First-principles data

YCo2SiP (space group I4mm) by r2SCAN meta-GGA → interband ε2 (3 eV) 10, interband ε2 (5 eV) 8.2
Cu5P (space group C2/m) by r2SCAN meta-GGA → interband ε2 (0.5 eV) 42, interband ε2 (0.75 eV) 40, interband ε2 (1 eV) 36, interband ε2 (1.25 eV) 29, interband ε2 (1.5 eV) 29, interband ε2 (2 eV) 21
intermetallic SrRuIrSn$_2$ (space group P4/nmm, #129) by r2SCAN meta-GGA → interband ε2 (0.5 eV) 45, interband ε2 (0.75 eV) 32, interband ε2 (1 eV) 37, interband ε2 (1.25 eV) 25, interband ε2 (1.5 eV) 24, interband ε2 (2 eV) 18
Pd$_2$RhGe (palladium rhodium germanide) (space group Fmmm, #69) by r2SCAN meta-GGA → interband ε2 (3 eV) 14, interband ε2 (5 eV) 7.5